DFT results

According to GW (G0W0@PBE), RbYS2 [R-3m] has a theoretical lowest direct band-gap energy E_dir of 4.392 eV.